the aqueous cleavage of the Si-O bond of Si(OH)3-OSiH3 (a cluster model of SiO2) by water (helped by H3PO4) (3 further explicit waters, etchant at 1 mol/L, associative path) was studied in ωB97M-V/C-PCM//B3LYP-D4 (remark: this method missed its lab check), where its decadic logarithm of the Eyring–Polanyi rate per bond in s⁻¹ at 25 °C with etchant at 1 mol dm⁻³ equals -2.2.
Within ωB97M-V/C-PCM//B3LYP-D4, the aqueous cleavage of the Si-O bond of Si(OSiH3)3-OSiH3 (a cluster model of SiO2) by F⁻ with NH4⁺ (3 further explicit waters, etchant at 1 mol/L, its parts already together, associative path) (remark: this method missed its lab check; the change with temperature is unreliable) is found to have a log10 of the reaction rate per bond in 1/s from the Eyring equation at 80 °C with the preassociated etchant complex at 1 M of -1.3.
Within ωB97M-V/C-PCM//B3LYP-D4, aqueous Si-O scission with H3PO4 as the etching species (Si(OH)2F-OSiH3 cluster for SiO2) (+1 explicit H2O, [etchant] = 1 M, associative route) (remark: this method missed its lab check; the change with temperature is unreliable) is found to have a decadic logarithm of the Eyring–Polanyi rate per bond in s⁻¹ at 80 °C with etchant at 1 mol dm⁻³ of 2.2 and a decadic logarithm of the Eyring–Polanyi rate per bond in s⁻¹ at 160 °C with etchant at 1 mol dm⁻³ of 2.2.
Within PBE0-D3(BJ)/SMD//B3LYP-D4, the aqueous scission of the scandium–nitrogen bond in Sc(OH)F(H2O)-NHSc(OH)2(H2O) (a molecular model for ScN) by HF in the presence of H3O⁺ (microsolvated by 3 additional H2O, c(preassociated etchant) = 1 mol/L, entering ligand first adds to the metal center) (remark: this method missed its lab check; the change with temperature is unreliable; the metal has fewer neighbors than in many solids, so may react far more easily than its film; the metal may hold too few waters; ωB97M-V's barriers on metals are below measured ones; forms with a further bridge, which can be much lower, were left out) is found to have a log10 of the reaction rate per bond in 1/s from the Eyring equation at 80 °C with the preassociated etchant complex at 1 M of 5.7.
aqueous-phase OH⁻ attack cleaving the B–O linkage of a B(OH)2-OSi(OH)3 cluster representing borosilicate glass (etchant at 1 mol/L, no additional explicit waters, associative path) was studied in LC-ωPBE-D3(BJ)/SMD//B3LYP-D4 (remark: this method missed its lab check; the change with temperature is unreliable; with so few waters the barrier may be far off), where its decadic logarithm of the Eyring–Polanyi rate per bond in s⁻¹ at 80 °C with etchant at 1 mol dm⁻³ equals 4.0.
Within PBE0-D3(BJ)/SMD//B3LYP-D4, the aqueous cleavage of the B-O bond of B(OH)F-OSi(OH)3 (a cluster model of borosilicate glass) by OH⁻ with N(CH3)4⁺ (3 further explicit waters, etchant at 1 mol/L, its parts already together, associative path) (remark: this method missed its lab check; the change with temperature is unreliable) is found to have a log10 of the reaction rate per bond in 1/s from the Eyring equation at 80 °C with the preassociated etchant complex at 1 M of 4.1.
Within PBE0-D3(BJ)/SMD//B3LYP-D4, the cleavage of the Si–N bond of the silicon nitride cluster model SiF3-NHSiH3 by H3PO4 in aqueous solution (explicit solvation by 2 further H2O, 1 mol dm⁻³ etchant, by an associative mechanism) (remark: this method missed its lab check; the change with temperature is unreliable; rough, as its top isn't a saddle; ωB97M-V's Si-N barriers are far below those from measured etch rates) is found to have a decadic logarithm of the Eyring–Polanyi rate per bond in s⁻¹ at 80 °C with etchant at 1 mol dm⁻³ of 7.0 and a decadic logarithm of the Eyring–Polanyi rate per bond in s⁻¹ at 160 °C with etchant at 1 mol dm⁻³ of 6.5.
the aqueous cleavage of the Si-N bond of Si(NH2)2(OH)-NH2 (a cluster model of silicon nitride) by HO2⁻ (keeping its O-O bond) (3 further explicit waters, etchant at 1 mol/L, associative path) was studied in r2SCAN-D4/SMD//B3LYP-D4 (remark: this method missed its lab check; the change with temperature is unreliable; ωB97M-V's Si-N barriers are far below those from measured etch rates), where its decadic logarithm of the Eyring–Polanyi rate per bond in s⁻¹ at 80 °C with etchant at 1 mol dm⁻³ equals 6.4.